DFT results

When H2 adsorbed on a full inhibitor layer of aniline (bound by aniline → C6H6N* + H*; 4.5 per nm²) on bare C54-TiSi₂(001) slab (simulation cell cross-section 1.57 nm²) is calculated with optB88-vdW//r²SCAN+rVV10 (remark: r2SCAN+rVV10 missed its lab check on layers' densities and losses; the slab has a lower form), the ΔE_ads for the molecularly adsorbed state (negative = stable) is -0.14 eV.
We ran optB88-vdW//r²SCAN+rVV10 on TiCl4 adsorbed on a full inhibitor layer of acetylacetone (enol) (bound by Hacac + OH* → C5H7O2* + H2O; 2.0 per nm²) on OH-terminated amorphous TiO₂ (4.1 OH nm⁻²) (simulation cell cross-section 1.46 nm²) (remark: not checked against measurements; one patch of a glass that a learned potential made) and found that its ΔE_ads for the molecularly adsorbed state (negative = stable) is -1.20 eV.
We ran optB88-vdW//r²SCAN+rVV10 on (benzene)(1,3-cyclohexadiene)ruthenium adsorbed on a full inhibitor layer of aniline (bound by aniline → C6H6N* + ½ H2; 5.4 per nm²), less one molecule per cell, on clean (111) facet of Cu (simulation cell cross-section 1.48 nm²) (remark: not checked against measurements) and found that its ΔE_ads for the molecularly adsorbed state (negative = stable) is -0.84 eV.
We ran ωB97M-V//r²SCAN+rVV10 on H2O adsorbed on a full inhibitor layer of methanethiol (bound by MeSH + OH* → CH3S* + H2O; 3.3 per nm²) on OH-terminated amorphous HfO₂ (6.7 OH nm⁻²) (simulation cell cross-section 1.19 nm²) (remark: r2SCAN+rVV10 missed its lab check on layers' densities and losses; one patch of a glass that a learned potential made) and found that its ΔE_ads for the molecularly adsorbed state (negative = stable) is -0.58 eV.